[HSE06@PBE] CaAlSiH (P3m1): calculated minimum direct band gap = 1.975 eV
[DFT (PBEsol)] GaBP₂ (P3m1), under 6 GPa: cell length a = 3.425 Å, cell length c = 5.833 Å, density = 3.993 g/cm³, mean nearest-neighbour distance = 2.045 Å, d_min(Ga–first shell) = 2.218 Å, maximum first-shell bond length around gallium = 2.292 Å